{"compound": "wurtzite BeSe", "system": "+3% shear strain between [1-100] and [11-20]", "experiment": "unstrained BeSe (F-43m): band gap = 4.0 eV", "method": "TASK", "calculated energy gap [eV]": 4.44}
{"compound": "Sc3K3Se2STe3", "space_group": "Cm", "method": "DFT-PBEsol", "polycrystalline longitudinal sound velocity [km s⁻¹]": 4.150, "transverse acoustic velocity vT in polycrystalline form [km s⁻¹]": 2.417, "ΘD (elastic) [K]": 264.2}